Compound  System  Theory  Remark  Lowest single-hop migration barrier [eV]  Formation energy of the saddle-point configuration of the lowest-barrier hop, with μ_Mo = E(bulk Mo) [eV]
additional molybdenum atom in the amorphous WSi2 matrix  relaxation started from the biggest holes in the network, averaged over sites  r2SCAN  this method missed its lab check; a learned potential made the glass; single hops understate the barrier to diffusion  1.25  0.92